Calculated properties

DFT (PBEsol) gives ordered Hg<sub>0.5</sub>Zn<sub>0.5</sub>Se<sub>0.75</sub>S<sub>0.25</sub> (C2) (remark: doubtful: the gap is so narrow that the bands may be crossed or inverted) a calculated energy band gap of 0.10 eV.
WC predicts that the Ba-Sr-La-Ca compound Ba<sub>2</sub>SrLa<sub>3</sub>Ca<sub>6</sub> (I4mm) (+3% isotropic strain within the (110) plane) has a calculated energy band gap of 0.00 eV.
TPSS gives the Sc-Nb-Zn compound Sc<sub>2</sub>NbZn (P4/mmm) (-1.2% isotropic strain within the (100) plane) a calculated energy band gap of 0.00 eV.
HSE06 hybrid DFT predicts that the Ca-Nb-Pt compound CaNb<sub>2</sub>Pt<sub>2</sub> (I4/mmm) has a calculated energy band gap of 0.00 eV.
HSE06 hybrid DFT gives SnSi2Ge (Cm) a calculated energy band gap of 0.44 eV.
mBJ gives Mg4ZnO5 (R-3m) (+1.6% biaxial strain in the (0001) plane) a calculated energy band gap of 5.22 eV.
DFT-LDA gives Ag2ScGaSSe3 (P1) a calculated energy band gap of 1.31 eV.
r2SCAN0 gives Al<sub>2</sub>GaB<sub>2</sub>Sb<sub>5</sub> (R3m) (-1.5% [0001] uniaxial strain, lateral dimensions fixed) a calculated energy band gap of 0.99 eV.